Computed values

Compound & Space group & Case & Functional & Result \\
\hline
B3 MgO & - & temperature: 600 & r²SCAN+rVV10 & r2SCAN-BTE phonon thermal conductivity at 600 K, maximised over all directions 59.22 W m-1 K-1; isotopically pure average lattice thermal conductivity at 600 K (r2SCAN, BTE) 62.33 W m-1 K-1; Γ$_{4ph}$/Γ$_{total}$ of heat-carrying phonons at 600 K (r2SCAN, BTE) 10.3 %; phonon mean free path at which the normalized cumulative κ$_L$ reaches 0.5 (BTE with r2SCAN, T = 600 K) 26.7 nm; lattice thermal conductivity along the a axis at 600 K from the Boltzmann transport equation with r2SCAN 59.22 W m-1 K-1; r2SCAN lattice thermal conductivity κ$_L$ in the b direction at 600 K from the phonon Boltzmann equation 59.22 W m-1 K-1 \\
clinopyroxene MgGeO3 & C2/c & - & DFT-r2SCAN & r2SCAN-BTE phonon thermal conductivity at 600 K, maximised over all directions 8.65 W m-1 K-1 \\
cubic BaLa$_2$O$_4$ & Fd$\bar{3}$m, #227 & - & DFT-r2SCAN & r2SCAN-BTE phonon thermal conductivity at 600 K, maximised over all directions 3.50 W m-1 K-1 \\
cubic CaY$_2$O$_4$ & Fd$\bar{3}$m, #227 & - & DFT-r2SCAN & r2SCAN-BTE phonon thermal conductivity at 600 K, maximised over all directions 7.68 W m-1 K-1 \\